Simulation summary

When Si$_7$C (P3m1) (-1.6% uniaxial strain along [11-20]) is calculated with r²SCAN (remark: doubtful: it includes the strain energy of another functional's geometry), the energy relative to the unstrained structure is 1.083 meV atom⁻¹.